DFT (PBE) gives MnFeCo2Ni4 in Pmm2 (+1% biaxial strain in the (010) plane) a longest Fe bond length in the first coordination shell of 2.523 angstrom and an out-of-plane strain normal to (010) of -1.239 %.
DFT (PBEsol) gives MnFe2 in C2/m (+0.75% biaxial strain in the (001) plane) a longest Fe bond length in the first coordination shell of 2.502 angstrom and an out-of-plane strain normal to (001) of -0.440 %.